Computed values

| crystal | system | method | remark | result |
|---|---|---|---|---|
| amorphous Si$_{3}$N$_{4}$, surface groups: 4.3 NH$_{2}$/nm² + 4.3 NH/nm² | reaction N-H* + Ru(tmm)(CO)3 → N-Ru(CO)3(tmm·H)* (Ru(tmm)(CO)3 = tricarbonyl(trimethylenemethane)ruthenium) at a full inhibitor layer of octylphosphonic acid (bound by OctPO3H2 + NH2* → PC8H18O3* + NH3; 4.3 per nm²), less one molecule per cell,, 1.16 nm² supercell | rev-vdW-DF2//r²SCAN+rVV10 | not checked against measurements; a lower path may exist; energies may be too low, as the slab itself rearranged; from a constrained structure, not a true saddle; its edge-sharing tetrahedra may be unusually reactive; one patch of a glass that a learned potential made; the reference layer relaxed to a lower form; the slab has a lower form | transition-state energy referenced to the reactants at infinite separation 5.30 eV; transition-state energy relative to the adsorbed state 5.94 eV; change in transition-state energy due to the inhibitor (inhibited − uninhibited, most favorable site on each) 4.92 eV |
| clean (0001) facet of Ru | reaction [C4H10O3Si]* + Ru(tmm)(CO)3 → [C4H10O3Si]Ru(tmm)(CO)2* + CO (Ru(tmm)(CO)3 = tricarbonyl(trimethylenemethane)ruthenium) at a full inhibitor layer of butyltrihydroxysilane (bound by Si(nBu)(OH)3 → SiC4H11O3* + ½ H2; 5.1 per nm²), less one molecule per cell,, 1.57 nm² supercell | rev-vdW-DF2//r²SCAN+rVV10 | not checked against measurements; the reference layer relaxed to a lower form | transition-state energy referenced to the reactants at infinite separation 2.03 eV; transition-state energy relative to the adsorbed state 2.48 eV; adsorbed-product state energy with respect to the isolated reactants 1.87 eV; reaction energy to the fully separated products, referenced to the separated reactants 1.98 eV |
| bare W(110) | reaction Mo(PhEt)2 → C16H19Mo* + H* (by C-H scission; Mo(PhEt)2 = bis(ethylbenzene)molybdenum) at a full inhibitor layer of aniline (bound by aniline → C6H6N* + ½ H2; 2.7 per nm²), less one molecule per cell,, 1.48 nm² cell | r²SCAN+rVV10 | not checked against measurements; a structure isn't fully relaxed | transition-state energy referenced to the reactants at infinite separation -0.81 eV; change in transition-state energy due to the inhibitor (inhibited − uninhibited, most favorable site on each) 3.09 eV; adsorbed-product state energy with respect to the isolated reactants -1.83 eV |
| amorphous SiO$_{2}$ with 4.1 OH/nm² | reaction O-H* + TiBr4 → O-TiBr3* + HBr at a full inhibitor layer of (dimethylamino)trimethylsilane (bound by SiMe3(NMe2) + H* → SiC3H9* + C2H7N; 2.8 per nm²), less one molecule per cell,, 1.45 nm² supercell | ωB97M-V//r²SCAN+rVV10 | not checked against measurements; one patch of a glass that a learned potential made; the slab has a lower form | transition-state energy referenced to the reactants at infinite separation 0.32 eV; transition-state energy relative to the adsorbed state 0.91 eV; change in transition-state energy due to the inhibitor (inhibited − uninhibited, most favorable site on each) 0.49 eV; adsorbed-product state energy with respect to the isolated reactants -0.24 eV; reaction energy to the fully separated products, referenced to the separated reactants 0.05 eV |
| amorphous HfO$_{2}$ with 6.7 OH/nm² | reaction O-H* + InCp → O-In* + CpH (InCp = (cyclopentadienyl)indium) at a full inhibitor layer of (dimethylamino)trimethylsilane (bound by SiMe3(NMe2) + H* → SiC3H9* + C2H7N; 2.5 per nm²), less one molecule per cell,, 1.19 nm² supercell | HSE06-D3(BJ)//r²SCAN+rVV10 | not checked against measurements; one patch of a glass that a learned potential made | transition-state energy referenced to the reactants at infinite separation -0.01 eV; transition-state energy relative to the adsorbed state 0.91 eV; change in transition-state energy due to the inhibitor (inhibited − uninhibited, most favorable site on each) 0.07 eV; adsorbed-product state energy with respect to the isolated reactants -0.67 eV; reaction energy to the fully separated products, referenced to the separated reactants -0.14 eV |
| model Ru native oxide: disordered RuO$_{2}$ overlayer on Ru(0001), 3.8 OH per nm² | reaction [C6H5N]H* + Ru(EtCp)2 → [C6H5N]Ru(EtCp)* + EtCpH (Ru(EtCp)2 = bis(ethylcyclopentadienyl)ruthenium) at a full inhibitor layer of aniline (bound by aniline + OH* → C6H6N* + H2O; 3.8 per nm²), less one molecule per cell,, 1.57 nm² supercell | rev-vdW-DF2//r²SCAN+rVV10 | not checked against measurements; its electronic state is in doubt; one patch of a glass that a learned potential made | transition-state energy referenced to the reactants at infinite separation 2.26 eV; transition-state energy relative to the adsorbed state 3.38 eV; adsorbed-product state energy with respect to the isolated reactants 1.22 eV; reaction energy to the fully separated products, referenced to the separated reactants 0.95 eV |
| bare Cu(100) | reaction Ru(EtCp)2 → C14H17Ru* + H* (by C-H scission; Ru(EtCp)2 = bis(ethylcyclopentadienyl)ruthenium) at a full inhibitor layer of aniline (bound by aniline → C6H6N* + ½ H2; 3.9 per nm²), 1.01 nm² cell | rev-vdW-DF2//r²SCAN+rVV10 | not checked against measurements | transition-state energy referenced to the reactants at infinite separation 2.20 eV; change in transition-state energy due to the inhibitor (inhibited − uninhibited, most favorable site on each) 1.91 eV; adsorbed-product state energy with respect to the isolated reactants 1.84 eV |
| a-WO$_{3}$ surface (4.1 OH nm⁻²) representing the native oxide of tungsten | reaction O-H* + MoCl5 → O-MoCl4* + HCl at a full inhibitor layer of ethanol (bound by EtOH + OH* → C2H5O* + H2O; 3.4 per nm²), 1.46 nm² supercell | optB88-vdW//r²SCAN+rVV10 | not checked against measurements; a surface atom is drawn up, over an unknown barrier; from a constrained structure, not a true saddle; one patch of a glass that a learned potential made; the products lie above the transition state | transition-state energy referenced to the reactants at infinite separation -0.70 eV; change in transition-state energy due to the inhibitor (inhibited − uninhibited, most favorable site on each) -0.32 eV |
| clean TiN (100) facet | reaction [C4H9S]* + NiCp2 → C5H5* + [C4H9S]Ni(C5H5) (NiCp2 = bis(cyclopentadienyl)nickel) at a full inhibitor layer of butanethiol (bound by BuSH → C4H9S* + ½ H2; 5.6 per nm²), 1.78 nm² supercell | rev-vdW-DF2//r²SCAN+rVV10 | not checked against measurements; from a constrained structure, not a true saddle; the reference layer relaxed to a lower form | transition-state energy referenced to the reactants at infinite separation 5.16 eV; transition-state energy relative to the adsorbed state 5.51 eV |
| clean NiAl (110) facet | reaction Ru(tmm)(CO)3 → C7H5O3Ru* + H* (by C-H scission; Ru(tmm)(CO)3 = tricarbonyl(trimethylenemethane)ruthenium), 0.92 nm² supercell | RPBE//r²SCAN+rVV10 | r2SCAN+rVV10 missed its lab check on barriers; a higher saddle may lie on the way | transition-state energy referenced to the reactants at infinite separation 1.77 eV |
| OH-covered wurtzite CoO(0001) (5.7 bridging OH/nm²) as a model for the native oxide on Co | reaction Mo(cht)(CO)3 → Mo(cht)(CO)2* + CO (Mo(cht)(CO)3 = tricarbonyl(cycloheptatriene)molybdenum), 1.40 nm² supercell | HSE06-D3(BJ)//r²SCAN+rVV10 | r2SCAN+rVV10 missed its lab check on barriers; an approximate top, which may be no true saddle; the saddle may be that of another motion | transition-state energy referenced to the reactants at infinite separation 0.63 eV |
| native oxide of molybdenum, modeled as amorphous MoO$_{3}$ with 4.1 OH per nm² | reaction O-H* + MoO2Cl2 → O-MoO2Cl* + HCl at a full inhibitor layer of ethanol (bound by EtOH + OH* → C2H5O* + H2O; 3.4 per nm²), less one molecule per cell,, 1.46 nm² supercell | HSE06-D3(BJ)//r²SCAN+rVV10 | not checked against measurements; from a constrained structure, not a true saddle; one patch of a glass that a learned potential made | transition-state energy referenced to the reactants at infinite separation 0.11 eV; transition-state energy relative to the adsorbed state 0.82 eV; change in transition-state energy due to the inhibitor (inhibited − uninhibited, most favorable site on each) -0.15 eV |
| amorphous TiO$_{2}$ with 4.1 OH/nm² | reaction O-H* + TiCl4 → O-TiCl3* + HCl at a full inhibitor layer of acetylacetone (enol) (bound by Hacac + OH* → C5H7O2* + H2O; 2.0 per nm²), 1.46 nm² supercell | r²SCAN+rVV10 | not checked against measurements; from a constrained structure, not a true saddle; one patch of a glass that a learned potential made; the products lie above the transition state | transition-state energy referenced to the reactants at infinite separation -0.74 eV; change in transition-state energy due to the inhibitor (inhibited − uninhibited, most favorable site on each) 0.34 eV |
| hydroxylated (0001) surface of hexagonal La$_{2}$O$_{3}$ with 10.0 OH groups per nm² | reaction O-H* + Ru(EtCp)2 → O-Ru(EtCp)* + EtCpH (Ru(EtCp)2 = bis(ethylcyclopentadienyl)ruthenium) at a full inhibitor layer of aniline (bound by aniline + OH* → C6H6N* + H2O; 3.3 per nm²), 1.20 nm² supercell | ωB97M-V//r²SCAN+rVV10 | not checked against measurements; from a constrained structure, not a true saddle; the slab has a lower form; the surface has many forms, and lower ones may exist | transition-state energy referenced to the reactants at infinite separation 5.45 eV; transition-state energy relative to the adsorbed state 6.37 eV; change in transition-state energy due to the inhibitor (inhibited − uninhibited, most favorable site on each) 3.64 eV |